Simulation summary

LaHfP2 (space group R-3m, rhombohedral)
functional: AM05
Debye temperature from elastic constants: 356.1 K

C7H8O2S (space group P-1, triclinic)
functional: OFR2
calculated bandgap: 2.74 eV

YSc2In2N5 (space group R3m)
functional: LAK
directionally averaged hole effective mass (harmonic mean): 0.454 m₀

PtCo3Al4 (space group P4/mmm, tetragonal)
functional: PET-OMat-S (machine-learned potential)
polycrystalline shear modulus in the Voigt-Reuss-Hill approximation: 88.40 GPa
Young's modulus (Voigt–Reuss–Hill average): 227.4 GPa
elastic stiffness coefficient c11: 301.0 GPa
elastic stiffness coefficient c12: 84.93 GPa
elastic stiffness coefficient c13: 149.4 GPa
elastic stiffness coefficient c33: 228.2 GPa

Ca7Bi3O2 (space group I4/mmm, tetragonal)
functional: DFT-PBEsol
elastic stiffness coefficient c33: 40.55 GPa
elastic stiffness coefficient c44: 27.04 GPa
Poisson's ratio (Voigt–Reuss–Hill average): 0.274
longitudinal sound speed in the polycrystalline material: 3.764 km s⁻¹
transverse wave speed cT in a polycrystalline solid: 2.099 km s⁻¹
Debye temperature from elastic constants: 239.4 K

Y2AuPt3 (space group P4mm, tetragonal)
functional: vdW-DF-cx
ΔHf: -0.90 eV/atom

Cu
functional: PET-OMat-S (machine-learned potential)
longitudinal sound speed in the polycrystalline material: 4.847 km s⁻¹
transverse wave speed cT in a polycrystalline solid: 2.337 km s⁻¹
Debye temperature from elastic constants: 343.7 K
experiment: longitudinal speed of sound 4.76 km/s (293 K, ultrasonic), transverse speed of sound 2325 m/s, or 2.325 km/s (298 K, annealed), Debye temperature 340 K (approximate)

Ta2VSiC4 (space group P3m1, trigonal), on the lattice of Ta2NbSiC4
functional: DFT (r2SCAN)
near-Fermi-level density of states (DOS, window half-width ≈ 0.2 eV): 0.540 states/eV per atom